Calculations on Ba<sub>2</sub>BiSbO<sub>6</sub> in Fm-3m with r2SCAN meta-GGA (remark: has imaginary modes) yield an electronic contribution to the dielectric constant of 4.87, an index of refraction of 2.21, an optical birefringence of 0.000, a reflectivity below the band gap of 0.142, an electronic polarisability of 21.2 Å³ per formula unit and a highest LO frequency of the IR-active modes of 669 cm^-1.
With r2SCAN meta-GGA, we obtain for Na2Ca2(CO3)3 in Amm2 an electron Fröhlich coupling constant of 3.66, an e⁻ polaron binding energy of 220 meV, an effective mass of the electron polaron of 1.7 m0, a Fröhlich polaron coupling constant for holes of 7.40 and an average ħω_LO of 57 meV.
Calculations on rosiaite-type MnSb<sub>2</sub>O<sub>6</sub> with r2SCAN+U yield a F<sub>vib</sub>(50 K) of 72 meV/atom, a F<sub>vib</sub>(100 K) of 70 meV/atom, a F<sub>vib</sub>(200 K) of 62 meV/atom, a F<sub>vib</sub>(298 K) of 47 meV/atom, a F<sub>vib</sub>(600 K) of -33 meV/atom and a F<sub>vib</sub>(1000 K) of -195 meV/atom.
Calculations on skutterudite CoAs<sub>3</sub> with r2SCAN meta-GGA yield a one-dimensional rms displacement of Co atoms at 298 K of 0.055 Å and a one-dimensional rms displacement of As atoms at 298 K of 0.064 Å.